Calculated properties

With DFT (r2SCAN), we obtain for the (100) surface of NbNiB2 (space group Pnma) (ending in Nb over B) a work function of 4.12 eV.
Calculations on the (10-10) surface of Ti3Al (space group P63/mmc) (ending in 2 Ti over TiAl) with DFT (r2SCAN) yield a work function of 3.48 eV.
With DFT (r2SCAN), we obtain for the (11-20) surface of hexagonal Al9Co2Eu (space group P6/mmm) (terminated by 2 Al over EuCo2Al3) a work function of 3.82 eV.
With DFT (r2SCAN), we obtain for the (0001) surface of trigonal Mn2NiO6 (space group P-31m) (terminated by 3 O over 2 Mn) a work function of 8.15 eV.
Calculations on the (110) surface of Mg2Rh5GeB2 (space group P4/mbm) (ending in Mg (out of MgRh2) over 2 Rh) with DFT (r2SCAN) yield a work function of 4.28 eV.
With DFT (r2SCAN), we obtain for the (0001) surface of Mn2GeC (space group P63/mmc) (ending in Mn over C) a work function of 4.20 eV.
Calculations on the (10-10) surface of HoGa2 (space group P6/mmm) (ending in half a plane of Ho over Ga) with DFT (r2SCAN) yield a work function of 3.13 eV.
Calculations on the (110) surface of monoclinic Ca2GaPt2 (space group C2/c) (terminated by Ca over Pt) with DFT (r2SCAN) yield a work function of 2.50 eV.
With DFT (r2SCAN), we obtain for the (110) surface of tetragonal Co4Si (space group I4/m) (terminated by Co over Co and Co) a work function of 4.29 eV.
Calculations on the (10-11) surface of rhombohedral Ba3IrO9Ru2 (space group R-3m) (terminated by Ba over O) with DFT (r2SCAN) yield a work function of 3.54 eV.
With DFT (r2SCAN), we obtain for the (110) surface of cubic AlFe4Sc (space group F-43m) (terminated by 2 Fe over ScFe2Al) a work function of 3.70 eV.
Calculations on the (0001) surface of LaMgGa (space group P-62m) (ending in Mg3Ga2 over La3Ga) with DFT (r2SCAN) yield a work function of 3.68 eV.
Calculations on the (10-12) surface of hexagonal CuSmSn (space group P6_3mc) (terminated by Cu over Sn and 2 Sm) with DFT (r2SCAN) yield a work function of 3.50 eV.
With DFT (r2SCAN), we obtain for the (11-20) surface of hexagonal As12Ni16Y5Zr3 (space group P-62m) (terminated by Y2Ni3 over ZrAs2) a work function of 3.15 eV.
With DFT (r2SCAN), we obtain for the (001) surface of monoclinic BaGe2Mg3 (space group C2/m) (terminated by Mg over Ba) a work function of 2.31 eV.
Calculations on the (110) surface of Rb2In3 (space group I4/mmm) (ending in Rb over In) with DFT (r2SCAN) yield a work function of 2.21 eV.